First-principles data

* B2Al3N4P (I-4m2): RPA@r2SCAN formation energy -1.04 eV per atom
* MoWO4 (Amm2): rev-vdW-DF2 formation energy -2.08 eV per atom
* CuIrS4 (Cmmm): N12 formation energy 0.15 eV per atom
* Pd2CoGe4 (C2/m): GGA-PBEsol formation energy -0.33 eV per atom